First-principles data

formula & symmetry & system & theory & remark & result \\
\hline
Y,Ta-codoped polar orthorhombic Hf0.5Zr0.5O2 (Pca2₁) with 6.25% Y and 6.25% Ta on the cation sites & - & epitaxial constraint: polar phase (001), biaxial strain +2%, orientation of lowest energy for this phase, 1 SQS, Hf14Zr14Y2Ta2O64 & r²SCAN+rVV10 & - & effective coordination number of Y 6.7; mean bond length of Y 2.273 Å; effective coordination number of Hf 6.5; mean bond length of Hf 2.138 Å; effective coordination number of Zr 6.6; mean bond length of Zr 2.154 Å \\
otherwise H-covered diamond(110) & - & reaction SiH2(g) → SiH2* (addition to dangling bonds; the Si atom bridges the two sites) at two bonded surface atoms (bare C and bare C), 1.07 nm² cell & RPBE//r²SCAN+rVV10 & not checked against measurements; a structure isn't fully relaxed; one of the step's bonds has already formed & adsorption energy before reaction (negative if bound) -1.43 eV \\
baddeleyite (zirconium oxide) & - & Ta–Y complex (TaZr–YZr), energetically preferred configuration in each charge state & DD-r²SCAN & the supercell may bias an open shell's anisotropy; not checked against measurements & lowest principal value of the elastic dipole (positive if it expands the crystal) (charge +1, Fermi level at the valence band top) 1.4 eV; middle principal value of the elastic dipole (positive if it expands the crystal) (charge +1, Fermi level at the valence band top) 3.3 eV; highest principal value of the elastic dipole (positive if it expands the crystal) (charge +1, Fermi level at the valence band top) 4.7 eV \\
nickel disilicide & Fm-3m & fluorite lattice, pulled along [111], free to deform laterally and in shear & RPBE & - & true tensile stress (at 1% tensile strain) 1.70 GPa; true tensile stress (at 2.5% tensile strain) 4.24 GPa; true tensile stress (at 5% tensile strain) 7.65 GPa; true tensile stress (at 6.2% tensile strain) 8.20 GPa; true tensile stress (at 7.5% tensile strain) 8.95 GPa; true tensile stress (at 10% tensile strain) 11.8 GPa \\
gas-phase abstraction reaction of GaF3 with SiCl3 to give GaF2 and SiCl3F & - & - & ωB97X-D3(BJ) & - & Hirshfeld charge on the Ga in the first product 0.60 e; Si-F distance (new bond in the second product) 1.58 Å; Si-F Mayer bond order (new bond in the second product) 1.18; Hirshfeld charge on the Si in the second product 0.42 e \\
bare (1-102)-oriented α-Al2O3 substrate & - & ordered monolayer of the phosphonic acid C18H39O3P (R-PO(OH)2 → RPO3H* + H*, R = octadecyl, H* on a surface anion), 2.74 molecules per square nanometre, with 2 in the computational cell & BEEF-vdW on rev-vdW-DF2 geometries & not checked against measurements; protons moved, so the layer isn't quite the equation's product & reaction energy per molecule (from the uncoated surface and the gas, negative if favourable) -4.68 eV \\
amorphous Ga-Zn oxide (Ga:Zn = 5:1) & - & Zn atom (bonded to 4 O; 3.89 Å from the defect) at an O vacancy holding one H (charge -1; as H on metal; the missing O was bonded to 2 Ga and 1 Zn; nearest metals Ga at 1.4 Å, Ga at 1.8 Å, Zn at 2.8 Å, Ga at 3.2 Å and Ga at 3.3 Å) & LAK on r²SCAN geometries & such values missed their lab check; a learned potential made the glass; metals trap two of the electrons & quadrupole coupling C_Q of ⁶⁷Zn 40.3 MHz \\
aluminum nitride & - & O–Sc complex (ON–ScAl), charge 0, spin 1/2, about C1 symmetry, nucleus: Al with 4 N at 1.87 to 1.90 Å, 5.31 Å from the atom with the most spin & DD-PBE0 on HSE06 geometries & - & quadrupole coupling eQVzz/h of ²⁷Al 2.14 MHz; net spin on the atom (in its Voronoi cell) 0.010 electrons \\
reaction 5 MoCl4(g) + 29/3 SiH3CH3(g) → Mo5Si3(s) + 20/3 SiHCl3(g) + 67/6 H2(g) + 29/3 CH3(g) & - & - & ωB97M(2) with measured sublimation enthalpies and rev-vdW-DF2's formation energy of the solid & the same calculation in ωB97M-V missed its lab check & reaction enthalpy at 298 K -0.58 eV \\
gaseous BF2(OH2) & - & name: aquadifluoroboron & G0W0@ωB97X-D3(BJ)//ωB97X-D3(BJ) & not checked against measurements & binding energy of occupied level 13 (counted from the highest, with levels of like energy grouped) 21.1 eV; binding energy of occupied level 14 (counted from the highest, with levels of like energy grouped) 34.6 eV; binding energy of occupied level 15 (counted from the highest, with levels of like energy grouped) 36.9 eV; binding energy of occupied level 16 (counted from the highest, with levels of like energy grouped) 37.7 eV \\
interstitial Ga near the interface of amorphous SiO2 on amorphous InGaZnO4 (model 2) & - & 0.9 Å into the amorphous InGaZnO4 from interface 2, bonded to 5 O at charge +3, bonded to 3 O + 1 Si at charge +1 & HISS & one site in one model; a metastable level in HSE06; includes a wider rearrangement of the stack; not converged with the cell's size; its depth differs with its charge; the same calculation in HSE06 missed its lab check & transition level above valence band of amorphous InGaZnO4 (+2/+1) 1.57 eV \\
alpha-quartz SiO2 & P3221 & S on O's site next to Sn on Si's site, charge +1, spin 1/2, about C1 symmetry, nucleus: Si with 3 O at 1.58 to 1.59 Å and 1 S at 2.17 Å, 2.17 Å from the atom with the most spin & r²SCAN on HSE06 geometries & - & net spin on the atom (in its Voronoi cell) -0.004 electrons \\